Calculated properties

At the DFT-PBEsol level, ThNiGe (space group P63/mmc) (partner: Si(111)) shows a work of adhesion to Si(111) (PBEsol) of 2.35 J/m², a ratio of work of adhesion to work of cohesion for the interface with Si(111) (DFT-PBEsol) of 0.87 and a specific interfacial energy with the (111) face of silicon using the PBEsol functional of 0.67 J/m².